DFT results

At the PET-OMat-S (machine-learned potential) level, BeAl₂SiP₄ (space group I-42m) shows an enthalpy of formation of -0.49 eV atom⁻¹.
At the r2SCAN level, CuHf₃N₄ (space group Pm-3m) shows an enthalpy of formation of -1.42 eV atom⁻¹.
According to LDA, Zr₂Ta₂CoIrSi₄ (space group C222) (remark: doubtful: it includes the strain energy of another functional's geometry) has an enthalpy of formation of -0.52 eV atom⁻¹.
According to PET-OMAD-S (machine-learned potential), GaAl₄AsSb₄ (space group R3m) has an enthalpy of formation of -0.14 eV atom⁻¹.
At the PBEsol level, TlZnInCl₆ (space group P312) shows an enthalpy of formation of -1.14 eV atom⁻¹.
At the r²SCAN+D4 level, NaAgO2 (space group C2/c) shows an enthalpy of formation of -0.74 eV atom⁻¹.
According to SG4, K₂ThPbSeS₃ (space group Pm) (remark: doubtful: it includes the strain energy of another functional's geometry) has an enthalpy of formation of -1.32 eV atom⁻¹.
According to PET-OMAD-S (machine-learned potential), MoReSi (space group P-62m) has an enthalpy of formation of -0.24 eV atom⁻¹.
At the TM level, ZnTiIrGa (space group F-43m) shows an enthalpy of formation of -0.55 eV atom⁻¹.
According to LDA, CsLaPbF₆ (space group P3) (remark: doubtful: it includes the strain energy of another functional's geometry) has an enthalpy of formation of -3.43 eV atom⁻¹.
At the SCAN+rVV10 level, RbKNaSb (space group F-43m) shows an enthalpy of formation of -0.50 eV atom⁻¹.
At the r2SCAN level, MgZn₂CdTeSSe₂ (space group Pm) shows an enthalpy of formation of -0.89 eV atom⁻¹.
According to rVV10, YHAt₂ (space group P6₃/mmc) has an enthalpy of formation of -1.17 eV atom⁻¹.
At the LDA level, NbWSe₃Te (space group P3m1) shows an enthalpy of formation of -0.58 eV atom⁻¹.
According to RPA@r²SCAN, HfZrCN (space group P4/mmm) has an enthalpy of formation of -1.47 eV atom⁻¹.
According to PBEsol, LaScPt₂Ga₂ (space group P-3m1) has an enthalpy of formation of -1.06 eV atom⁻¹.
At the vdW-DF2 level, ScAuAg2 (space group P4mm) shows an enthalpy of formation of -0.39 eV atom⁻¹.
According to SG4, YRh2GeAs (space group I4mm) has an enthalpy of formation of -0.95 eV atom⁻¹.
At the LDA level, Y2Si (space group I4/mcm) (remark: doubtful: it includes the strain energy of another functional's geometry) shows an enthalpy of formation of -0.54 eV atom⁻¹.
According to LDA+SOC, Hf₄ZnSnN₂ (space group P-6m2) (remark: doubtful: it includes the strain energy of another functional's geometry) has an enthalpy of formation of -1.25 eV atom⁻¹.
At the rSCAN level, In6P2AsSb3 (space group P3m1) (remark: doubtful: it includes the strain energy of another functional's geometry) shows an enthalpy of formation of -0.25 eV atom⁻¹.
At the PBEsol level, Cu3N (space group Pm-3m) shows an enthalpy of formation of 0.25 eV atom⁻¹. In experiments on it, the formation enthalpy is 74.4 kJ/mol (D0_9, 298.15 K).
According to optB88-vdW, CuAuCdSnTe₄ (space group I-4) has an enthalpy of formation of -0.07 eV atom⁻¹.
At the r2SCAN level, MoTaCN (space group P31m) shows an enthalpy of formation of -0.63 eV atom⁻¹.